Within ωB97M-V//ωB97X-D3(BJ), the gas-phase dissociative electron attachment e⁻ + TeEtF → TeF⁻ + C2H5 (remark: not checked against measurements) is found to have a thermochemical threshold energy at 0 K of 0.10 eV.
Within ωB97M-V//ωB97X-D3(BJ), the gas-phase dissociative electron attachment e⁻ + FeO2 → FeO⁻ + O (remark: not checked against measurements; unsure, as CCSD(T) disagrees; a ground state's spin is unsure; spin-contaminated) is found to have a thermochemical threshold energy at 0 K of 2.03 eV.